Simulation summary

compound; system; theory; remark; result
C-type yttrium oxide; O(i)–O(i) complex, charge -1, spin 1/2, about C1 symmetry, nucleus: O with 1 O at 2.22 Å and 4 Y at 2.26 to 2.39 Å, part of the defect and with the most spin; PBEsol on HSE06 geometries; this charge is never the stable one; "a_iso(¹⁷O) -42.9 MHz; A_dip(¹⁷O) (A∥ = A_iso + 2A_dip) -73.1 MHz; ¹⁷O quadrupolar coupling constant CQ -8.64 MHz; Voronoi spin population of the atom 0.479 electrons"
theta-alumina; H(i)–H(i) complex, charge -1, spin 1/2, about C1 symmetry, nucleus: O with 3 Al at 1.76 to 1.83 Å, 2.53 Å from the atom with the most spin; DD-PBE0 on HSE06 geometries; this charge is never the stable one; "a_iso(¹⁷O) -31.1 MHz; A_dip(¹⁷O) (A∥ = A_iso + 2A_dip) -6.38 MHz; ¹⁷O quadrupolar coupling constant CQ 3.63 MHz; Voronoi spin population of the atom 0.037 electrons"
monoclinic hafnium oxide; N(O)–Nb(Hf) complex, charge +1, spin 1/2, on the O site with 3 Hf at a mean 2.08 Å, about C1 symmetry, nucleus: O with 1 Nb at 1.92 Å and 2 Hf at 2.15 to 2.23 Å, 2.65 Å from the atom with the most spin; r2SCAN on HSE06 geometries; "this charge is never the stable one; in a test radical the isotropic part was over 25% off the all-electron value"; "a_iso(¹⁷O) -18.7 MHz; A_dip(¹⁷O) (A∥ = A_iso + 2A_dip) -12.2 MHz"
monoclinic zirconia; Li(Zr) defect, charge -2, spin 1/2, about C1 symmetry, nucleus: O with 3 Zr at 2.05 to 2.20 Å, 2.72 Å from the atom with the most spin; r2SCAN on HSE06 geometries; "this charge is never the stable one; in a test radical the isotropic part was over 25% off the all-electron value"; "a_iso(¹⁷O) -12.8 MHz; A_dip(¹⁷O) (A∥ = A_iso + 2A_dip) -9.49 MHz"